DFT results

Q: What does optB86b-vdW give for intermetallic NiAgCu$_{2}$ in P2/m?
A: The ΔH$_{f}$ is 0.14 eV per atom.

Task: estimate the LDA result for Zr3Hf2S7Se3 in P3m1 (remark: doubtful: it includes the strain energy of another functional's geometry).
Answer: ΔH$_{f}$ -1.57 eV per atom

Task: estimate the WC result for HfTi$_{3}$SiC$_{2}$ in Cmcm (remark: doubtful: it includes the strain energy of another functional's geometry).
Answer: ΔH$_{f}$ -0.88 eV per atom

Q: What does PET-OMat-S (machine-learned potential) give for TiTaNbN$_{3}$ (titanium tantalum niobium nitride) in P3m1?
A: The ΔH$_{f}$ is -1.22 eV per atom.